{"formula": "Si", "sg": "Fd3̄m, cubic", "case": "primary Si recoil, coordination 4 Si, 144-atom box, 0 K, recoil angle ≈3° to [111] and 3° to a PKA-to-neighbor bond vector, impact parameter b = 0.1 Å for Si 2.4 Å ahead", "xc": "r2SCAN molecular dynamics", "remark": "not checked against measurements; may be too low, as the damage wasn't relaxed; from the kinematics of one head-on collision with a free atom", "kinematic threshold energy E_th of incident Xe ions for any lasting lattice damage [eV]": 21.5, "knock-on threshold E_th (incident electron energy, any stable defect) [keV]": 141}